{"compound": "tetragonal Ag2BeGeS4", "space_group": "I-4, #82", "method": "DFT (r2SCAN)", "remark": "signs depend on the cell's orientation", "Pockels coefficient r41 [pm/V]": -3.42, "Pockels coefficient r63 [pm/V]": -3.03, "Pockels coefficient r13 [pm/V]": -1.77, "Pockels coefficient r51 [pm/V]": -1.43}
{"compound": "Ti2GaC MAX phase", "space_group": "P63/mmc", "method": "DFT (r2SCAN)", "remark": "without LO-TO splitting", "highest Γ-point phonon frequency [cm-1]": 647}
{"compound": "orthorhombic As4Cd2Ge", "space_group": "Pnma, #62", "system": "conduction electrons", "method": "r2SCAN + spin-orbit coupling", "remark": "The undoped crystal's own electrons and holes change the coefficient by 10 μV/K or more up to 10¹⁸ per cm³ at 600 K and up to 10¹⁹ at 900 K, and the second set's often at heavier doping and lower temperature too. Those values hang on the gap, and on giving electrons and holes the same relaxation time. r2SCAN usually makes a gap too narrow. HSE06 gives these bands a gap of 0.66 eV", "maximum power factor per unit relaxation time (PF/τ) at 300 K [×10¹⁰ W/(m K² s)]": 10, "maximum power factor per unit relaxation time (PF/τ) at 600 K [×10¹⁰ W/(m K² s)]": 25, "maximum power factor per unit relaxation time (PF/τ) at 900 K [×10¹⁰ W/(m K² s)]": 37}
{"compound": "monazite-type CaO4S", "system": "300 K", "method": "DFT (r2SCAN)", "ω at 50% κph accumulation (100 nm grains) [cm-1]": 78, "ω at 90% κph accumulation (100 nm grains) [cm-1]": 232}